DFT results

Task: estimate the DFT-LDA result for the point defect Nb_Np in Al3 Np1 [Pm-3m] (substituted fraction x = 1/8) (remark: not the ground state).
Answer: density of states within about 0.4 eV of the Fermi level 1.480 states/eV per atom, spin polarisation near the Fermi level 63.02 %, net spin moment of the cell 26.65 μB and largest spin moment on one atom 3.278 μB